Simulation summary

Formula	Symmetry	System	Theory	Remark	Result
Ga<sub>3</sub>AlN<sub>2</sub>P<sub>2</sub>	Amm2	substitutional Pb on the Al site (PbAl), substituted fraction x = 1/4	LDA	-	computed occupied-unoccupied gap 0.000 eV
InSbTe<sub>3</sub>	P2/m	-	r2SCAN+D3(BJ)	-	DOS within ~0.4 eV of E<sub>F</sub> 0.335 states/eV per atom; mixing enthalpy with respect to R-3m In<sub>2</sub>Te<sub>3</sub> and R-3m Sb<sub>2</sub>Te<sub>3</sub> -3.158 meV per atom
V<sub>3</sub>Mo<sub>2</sub>Rh	P4/mmm	-	PET-OMat-S (machine-learned potential)	-	E<sub>f</sub> -0.19 eV/atom
Ag<sub>4</sub>Al<sub>3</sub>	R3	-	r2SCAN	-	bulk modulus B<sub>0</sub> 103 GPa
Ti<sub>3</sub>Co<sub>2</sub>Cu	P4/mmm	(110) facet, film thickness 6.3 Å	PBEsol	-	magnetic moment 0.00 Bohr magnetons per atom
Ni<sub>2</sub>ZrGe<sub>2</sub>	I4/mmm	-	HSE06	-	DOS within ~0.4 eV of E<sub>F</sub> 0.394 states/eV per atom
CuCrGeS4	C2/m	neutral Ge-on-S antisite (next to 1 Cr, 1 Cu and 2 Ge), 28-atom cell, from the pure elements	PBEsol	doubtful: it relaxed to a cell whose proportions differ from the given one's by over 8%	defect formation energy 2.34 eV
CdZn6S7	R3m	neutral H interstitial, 42-atom cell	r2SCAN+D3(BJ)	doubtful: the moment doesn't fit the electron count, so bands are partly filled on this k-mesh	computed largest spacing between adjacent energy levels near the Fermi level 1.936 eV; computed occupied-unoccupied gap 0.000 eV
Mo<sub>3</sub>S<sub>5</sub>Te	Cm	ultrathin sheet, thickness of 2 layers	HSE06+D3	doubtful	ionization potential (IP) 4.87 eV
Ag<sub>2</sub>Cu<sub>3</sub>	P4/mmm	(100) facet, film thickness 9.7 Å	HISS	-	DOS within ~0.2 eV of E<sub>F</sub> 0.228 states/eV per atom
TiPdAu<sub>2</sub>	Pmmn	(100) facet, film thickness 9.4 Å	r2SCAN	-	surface energy 1.39 J m⁻²
LaPtPdIn	R3m	(11-20) facet, film thickness 4.6 Å	PET-OMat-S (machine-learned potential)	-	surface energy 0.89 J m⁻²